Computed values

| formula | symmetry | case | functional | lowest Γ-point phonon frequency excluding acoustic modes (imaginary reported as negative) [cm⁻¹] |
|---|---|---|---|---|
| B$_{2}$NP | #156 | +1% biaxial strain in the (11-20) plane | PBE | 278.6 |
| ordered PbS$_{0.5}$Se$_{0.5}$ | #129 | - | rVV10 | 16.71 |